Calculated properties

crystal	space group	method	G_Hill [GPa]	E_VRH [GPa]	elastic stiffness coefficient c11 [GPa]	elastic stiffness coefficient c12 [GPa]	elastic stiffness coefficient c13 [GPa]	elastic stiffness coefficient c33 [GPa]
Li2AuAs	No. 194	PET-OMat-S (machine-learned potential)	23.93	61.98	116.9	66.15	9.60	78.96